Simulation summary

According to GGA-PBEsol, Mn2CoGe [P4/mmm] has a ν_H of 0.289, a longitudinal sound speed in the polycrystalline material of 6.236 km s⁻¹, a polycrystalline transverse sound velocity of 3.394 km s⁻¹ and an elastic Debye temperature θ_D of 498.5 K.
According to HSE06, Ta2IrNi8 [C2/m] (remark: doubtful: it includes the strain energy of another functional's geometry) has a formation enthalpy of -0.2 eV atom⁻¹.
At the r2SCAN+D3(BJ) level, FeTeCl7 [P1] (pressurized to 8 GPa) (remark: doubtful) shows a CBM effective mass of 3.65 m_e.
At the SevenNet-l3i5 (machine-learned potential) level, Ge5SSe3Te [R3m] (R3m site ordering, fraction of unlike pairs = 21%) shows a volume of 24 Å³/atom.
According to MACE-MPA-0 (machine-learned potential), Cd2SeTe [P3m1] has a volume of 34 Å³/atom.
At the LDA level, Cd4Pd2GaAl [P-6m2] (+2.4% biaxial strain in the (0001) plane) shows a mean density of states in a window of roughly ±0.2 eV centred on E_F of 0.251 states/eV per atom.
At the rVV10 level, C14H6Br2O2 [P-1] (at 2 GPa) shows a lattice parameter along the a axis of 6.834 Å, a b-axis length of 7.826 Å, a lattice parameter c of 10.97 Å, a calculated density of 2.422 g/cc, an average nearest-neighbor distance ⟨d_NN⟩ of 1.258 Å and a d_min(C–first shell) of 1.086 Å.
According to PET-OMat-S (machine-learned potential), Rh2AgCu3 [P4/mmm] has a lowest Γ-point phonon frequency excluding acoustic modes (imaginary reported as negative) of 79.04 cm⁻¹.
According to LAK, scrutinyite-type tin dioxide (uniaxial strain ∥ [001]: -2.4%) has a median optical transition energy of 10.35 eV.
According to PBEsol+DMFT, FeTi2Si2 [Immm] (+1.5% shear deformation between [001] and [010]) has a max. long-lived d moment (PM state) of 0.338 μ_B, a maximum short-time (τ = 0) d-shell moment of 1.749 μ_B and a quasiparticle mass enhancement of 1.320.
According to GGA-PBEsol, Co9CuSn2 [P-3m1] has a calculated density of 9.607 g/cc, an average nearest-neighbor distance ⟨d_NN⟩ of 2.409 Å, a lattice parameter along the a axis of 4.060 Å, a lattice parameter c of 10.07 Å and a ⟨d_NN⟩ (Cu site, 14-fold coordination) of 2.600 Å.
According to rev-vdW-DF2, TiPtS2Se2 [P-3m1] (keeping the TiSnS2Se2 lattice) (remark: doubtful: the gap is so narrow that the bands may be crossed or inverted) has a calculated band-gap energy of 0.1 eV.